| compound | symmetry | method | static dielectric constant |
|---|---|---|---|
| Ba2TiSnO6 | Fm-3m | DFT-r2SCAN | 30 |
| KNiP<sub>3</sub>O<sub>9</sub> | R3 | r²SCAN+U and HSE06 | 5 |
| iron(II) ultraphosphate | P-1 | r²SCAN+U and HSE06 | 5 |
| CrTiWO<sub>6</sub> | P4<sub>2</sub>nm | r²SCAN+U and HSE06 | 35 |